Simulation summary

With G0W0@r2SCAN, we obtain for PbSnSe2 (space group R-3m) an inelastic lifetime τ of 2 eV electrons in the G0W0 approximation of 27.8 fs, a G0W0 electron inelastic scattering length at 2 eV of 30.2 nm, a G0W0 electron inelastic scattering length at 5 eV of 2.7 nm, a τh at 2 eV (G₀W₀) of 29.3 fs and an inelastic mean free path (IMFP) of 2 eV holes from G₀W₀ of 20.0 nm.
With G0W0@r2SCAN, we obtain for Y3As2Se (space group Immm) an inelastic lifetime τ of 2 eV electrons in the G0W0 approximation of 6.3 fs, a G0W0 electron inelastic scattering length at 2 eV of 3.9 nm, a G0W0 electron inelastic scattering length at 5 eV of 1.0 nm, a τh at 2 eV (G₀W₀) of 17.7 fs and an inelastic mean free path (IMFP) of 2 eV holes from G₀W₀ of 7.0 nm.
Calculations on SbTe2 (space group P-3m1) with G0W0@r2SCAN yield an inelastic lifetime τ of 2 eV electrons in the G0W0 approximation of 9.7 fs, a G0W0 electron inelastic scattering length at 2 eV of 10.9 nm, a G0W0 electron inelastic scattering length at 5 eV of 3.01 nm, a τh at 2 eV (G₀W₀) of 6.2 fs and an inelastic mean free path (IMFP) of 2 eV holes from G₀W₀ of 7.5 nm.
Calculations on Sr2Zn3Ge (space group Pmm2) with G0W0@r2SCAN yield an inelastic lifetime τ of 2 eV electrons in the G0W0 approximation of 3.6 fs, a G0W0 electron inelastic scattering length at 2 eV of 2.1 nm, a G0W0 electron inelastic scattering length at 5 eV of 1.0 nm, a τh at 2 eV (G₀W₀) of 2.1 fs and an inelastic mean free path (IMFP) of 2 eV holes from G₀W₀ of 1.1 nm.
With G0W0@r2SCAN, we obtain for MgHf4N5 (space group I4/m) an inelastic lifetime τ of 2 eV electrons in the G0W0 approximation of 8.1 fs, a G0W0 electron inelastic scattering length at 2 eV of 6.1 nm, a G0W0 electron inelastic scattering length at 5 eV of 0.9 nm, a τh at 2 eV (G₀W₀) of 4.7 fs and an inelastic mean free path (IMFP) of 2 eV holes from G₀W₀ of 3.82 nm.
Calculations on Cu3GeSe4 (space group I-42m) with G0W0@r2SCAN yield an inelastic lifetime τ of 2 eV electrons in the G0W0 approximation of 5.9 fs, a G0W0 electron inelastic scattering length at 2 eV of 1.5 nm, a G0W0 electron inelastic scattering length at 5 eV of 1.4 nm, a τh at 2 eV (G₀W₀) of 1.4 fs and an inelastic mean free path (IMFP) of 2 eV holes from G₀W₀ of 0.1 nm.
With G0W0@r2SCAN, we obtain for Ag2TeSe2 (space group C2/m) an inelastic lifetime τ of 2 eV electrons in the G0W0 approximation of 4.4 fs, a G0W0 electron inelastic scattering length at 2 eV of 2.8 nm, a G0W0 electron inelastic scattering length at 5 eV of 1.7 nm, a τh at 2 eV (G₀W₀) of 4.3 fs and an inelastic mean free path (IMFP) of 2 eV holes from G₀W₀ of 2.34 nm.
Calculations on Zr4TlC3 (space group R-3m) with G0W0@r2SCAN yield an inelastic lifetime τ of 2 eV electrons in the G0W0 approximation of 9.2 fs, a G0W0 electron inelastic scattering length at 2 eV of 4.0 nm, a G0W0 electron inelastic scattering length at 5 eV of 0.7 nm, a τh at 2 eV (G₀W₀) of 13.5 fs and an inelastic mean free path (IMFP) of 2 eV holes from G₀W₀ of 4.2 nm.